First-principles data

Within PBE+D3(BJ), Li2TeO3 (space group C2/c) (-1.2% biaxial strain in the (001) plane) is found to have a longest distance from Li to its first shell of neighbours of 1.983 Å and a strain normal to the (001) plane of 0.780 %.